| formula | system | method | remark | log10 k_fwd (k_fwd in s⁻¹, adsorbed reactant) at 250 °C |
|---|---|---|---|---|
| methyl-terminated amorphous SiO₂ with residual OH (2.8 Si-CH₃ and 1.4 OH per nm²), a model of SiOCH | reaction O-H* + Hf(MeCp)2Me2 → O-Hf(MeCp)Me2* + MeCpH (Hf(MeCp)2Me2 = dimethylbis(methylcyclopentadienyl)hafnium), in-plane cell area 1.45 nm², pressure of the gas 10 Pa | transition-state theory on rev-vdW-DF2//r2SCAN+rVV10 | this method missed its lab check on sticking probabilities; one patch of a glass that a learned potential made; the slab may have a lower form; with estimated vibrations | -0.5 |